formula, space group, system, functional, remark, result
Ba3AuAg3 (001) surface, "C2/m, No. 12", 15.9 Å film, DFT-PBEsol, -, work function 2.56 eV
TiTaAl, "P6_3/mmc, No. 194", -, PET-OMat-S (machine-learned potential), -, elastic constant C44 60.95 GPa; Poisson's ratio (Hill average) 0.280; longitudinal speed of sound in a polycrystal 5.288 km/s; transverse speed of sound in a polycrystal 2.924 km/s; elastic Debye temperature 379.2 K
BaPbOsO6, "P312, No. 149", -, HSEsol, -, theoretical widest gap near the Fermi level 0.930 eV; theoretical gap between filled and empty levels 0.930 eV
Ba2AuN (11-20) surface, "R-3m, No. 166", 18.0 Å film, HSE12s+SOC, -, electron affinity 1.91 eV
HgZn5Se3Te3, P3m1, "neutral Te interstitial, 36-atom cell", M08-SO, -, theoretical widest gap near the Fermi level 3.261 eV; theoretical gap between filled and empty levels 3.261 eV
MoNiB2, P21/m, -, MACE-MPA-0 (machine-learned potential), -, energy of formation -0.35 eV/atom
Mg3HgS4, Pmn21, "Ga substituting for Mg (site 2 of 2), 1 in 12", DFT-r2SCAN, -, substitution energy 2.87 eV
In2AlTe4 (101) surface, "I-42m, No. 121", 17.0 Å film, DFT-PBEsol, -, surface energy 0.29 J/m2
InAlPSb (010) surface, "Cc, No. 9", 4.2 Å film, DFT-HSE06, -, electron affinity 3.44 eV
GaAl2NP2, "Imm2, No. 44", -, MACE-MPA-0 (machine-learned potential), -, shear modulus (Hill average) 49.77 GPa; Young's modulus (Hill average) 128.6 GPa; Poisson's ratio (Hill average) 0.292; longitudinal speed of sound in a polycrystal 7.239 km/s; transverse speed of sound in a polycrystal 3.922 km/s; elastic Debye temperature 506.0 K
Ta4W5 (10-10) surface, "P-3m1, No. 164", 3.9 Å film, DFT-PBEsol, doubtful, density of states within about 0.2 eV of the Fermi level 1.195 states/eV per atom
La3Zn2, "I4/mmm, No. 139", -, HISS, -, theoretical band gap 0.00 eV